Computed values

According to DFT-PBEsol, Sr₄AgAu₂Bi (R3̄m) has a density of states within about 0.2 eV of the Fermi energy of 0.518 states/eV per atom. At the PET-OMAD-S (machine-learned potential) level, TaNb3Ni8 (P3m1) (+1% biaxial strain in the (10-10) plane, other dimensions held) shows a strain energy per atom of 3.534 meV/atom and a mean in-plane stress σ_∥ (positive = tensile) of 4.422 GPa. At the PET-OMat-S (machine-learned potential) level, Ba₆Se₄S (C2/m) (+1% equibiaxial strain in (100)) shows a cell volume per atom of 40 Å³ per atom. At the DFT-HSE06 level, NaLiSc₂S₄ (P3m1) (-3% equibiaxial strain in (0001)) shows an effective mass of electrons of 0.68 mₑ. At the CHGNet 0.3.0 (machine-learned potential) level, VGa₂O₄ (Imma) shows a lowest optical-branch frequency at the BZ center (negative for an imaginary mode) of 95.04 cm^-1. According to DFT-r2SCAN, TaWIr₆ (P6̄m2) (+2% (0001) biaxial strain, out-of-plane dimension fixed) has a density of states within about 0.2 eV of the Fermi energy of 0.450 states/eV per atom, a strain energy per atom of 29.21 meV/atom and a mean in-plane stress σ_∥ (positive = tensile) of 15.28 GPa. At the HSE03 level, Ti₂WCo₃AlGe₂ (Pm) shows a computed band gap of 0.0 eV. At the DFT (LDA) level, RuPt4NiSi4 (Amm2) (on the lattice of RuPt4NiGe4) shows a density of states within about 0.2 eV of the Fermi energy of 0.510 states/eV per atom. At the DFT-r2SCAN level, Ag₃NbSeTe₃ (R3m) (ordered Cm structure with 50% unlike-atom pairs) shows a cell volume per atom of 32 Å³ per atom. According to Stillinger-Weber (force field), Cd₂Zn₂SeTe₃ (Fmm2) has a cell volume per atom of 29 Å³ per atom. At the rev-vdW-DF2 level, Pt₃Se₂ (R32) (remark: without LO-TO splitting) shows an ω_max(Γ) of 205 cm^-1. According to DD-r²SCANH, thiourea (CH₄N₂S) (Pnma) (external pressure of 2 GPa) has a computed band gap of 5.7 eV. According to DFT-r2SCAN, LaFe (Cmcm) (at the lattice parameters of LaPd) has a net magnetic moment μ of 0.9 Bohr magnetons per atom. At the PET-OMat-S (machine-learned potential) level, HfZrMo₂N₄ (R3m) shows an E_form of -1.0 eV atom⁻¹. At the MS1 level, nine-layer rhombohedral BaRuO₃ (+2% (0001) biaxial strain, out-of-plane dimension fixed) shows a density of states within about 0.4 eV of the Fermi energy of 0.600 states/eV per atom. According to MS1, Rb₄BeAsP (Cm) (remark: doubtful: it includes the strain energy of another functional's geometry) has a ΔE relative to the R3m configuration of -0.642 meV/atom.